Computed values

bare (111)-oriented copper surface, N atom (bonded to 2 C and Si, and to Cu of the surface; one of 2 alike) of intact adsorbed SiMe2(NMe2)2, surface coverage 1.14 nm⁻² by r2SCAN ΔSCF on r2SCAN+rVV10 geometries (remark: not checked against measurements) -> initial-state part of the N 1s shift (relative to N bonded to 2 C and Si in gaseous SiMe2(NMe2)2, after adding the adsorbate-free surface's work function) 2.83 eV
bare (100) face of TiN, N atom (bonded to 2 C and Hf, and to Ti of the surface; N-C 1.46 Å, N-Hf 2.10 Å, N-surface Ti 2.39 Å) of intact adsorbed Hf(NMe2)4, surface coverage 0.86 nm⁻² by r2SCAN ΔSCF on r2SCAN+rVV10 geometries (remark: its lab check passed, but had no case like this) -> ΔBE_initial(N 1s) vs. substrate peak 1.17 eV